{"formula": "clean Si(100)-p(2×2) buckled-dimer surface after addition of 5.1 HBr per nm²", "case": "recoil ejection of SiH2 from the surface, COM kick to SiH2 along the outward normal, 2 Si-Si bonds to slab, group's Si at depth 2.05 Å from topmost atom, A_cell = 1.18 nm², T = 0 K", "xc": "r²SCAN molecular dynamics", "remark": "not checked against measurements", "residual outward E_trans of escaped SiH2 (est., E_recoil = 6.18 eV) [eV]": 0.11, "residual outward E_trans of escaped SiH2 (est., E_recoil = 7.53 eV) [eV]": 1.78}